We ran r2SCAN meta-GGA on EuCuAs (space group P63/mmc) and found that its nearest neighbours (Cu–As) is 2.42 Å and its nearest neighbours (Eu–Cu) is 3.19 Å.